Simulation summary

According to SevenNet-0 (machine-learned potential), KAgNa2Ti2O6 (C2) has a heat of formation of -2.22 eV/atom.

According to PBEsol, LaIn2Ga4 (Cmm2) (remark: doubtful: the cell and its end members may not have kept one structure) has a ΔH_mix relative to LaIn6 (P4/nbm) and LaGa6 (P4/nbm) of 35.76 meV per atom.

At the r2SCAN level, the neutral V_Ti defect in Ti2InN (P63/mmc) (32-atom supercell, elemental reference states) shows an E_form of 2.69 eV.

According to rev-vdW-DF2, Hf2S2SeTe (Pm) has a mean atomic volume of 24.9 Å³ per atom.

According to SCAN, CdHgZr2S6 (R32) has a harmonic average of the effective mass of holes over crystal directions of 0.774 mₑ.

At the MACE-MPA-0 (machine-learned potential) level, a neutral Co vacancy in Fe2CoNiB2 (Fmm2) (36-atom cell, from the pure elements) shows an E_form of 1.62 eV.

At the PBEsol level, the (11-20) face of AgCuAl (P3m1) (7.0 Å thick layer) shows a mean distance to the closest neighbouring atom of 2.527 Å, a vertical distance between the film's topmost and bottommost nuclei of 5.703 Å and a separation of the closest pair of atoms of 2.429 Å.

At the r2SCAN level, ScGe2SbTe5 (P3m1) shows a computed widest gap in the density of states around E_F of 0.414 eV and a computed energy separation between the highest filled and lowest empty states of 0.414 eV.

According to PBE+D3(BJ), a 2D sheet of MnSnH3 (Cmcm) (1 ML) has a WF of 4.40 eV.

According to PBE+D3(BJ), CuSbPCl (P3m1) has a length of lattice vector a of 3.723 Å, a unit-cell parameter c of 6.801 Å, a ρ_calc of 5.120 g/cm³, a mean distance to the closest neighbouring atom of 2.545 Å and an average interlayer spacing of 6.801 Å.

According to PBE, the (110) surface of NiSi2 (Fm-3m) (9.5 Å film) has an electronic DOS in a window of about ±0.2 eV centered on the Fermi energy of 0.327 states/eV per atom.

At the PET-MAD-S 1.6 (machine-learned potential) level, Ga5PAs2Sb2 (Imm2) shows a Debye temperature (elastic) of 305.6 K.